Q: What does ωB97M-V/SMD//B3LYP-D4 give for the aqueous cleavage of the Si-O bond of SiF2-O in the ring SiF2O(SiH2O)3 (a cluster model of SiO2) by F⁻ (with 3 extra explicit water molecules and 1 M etchant, via an associative route other than the lowest route identified) (remark: this method missed its lab check)?
A: The overall free-energy barrier ΔG‡ (25 °C, largest climb from the reactants or any earlier minimum) is 51.6 kJ/mol.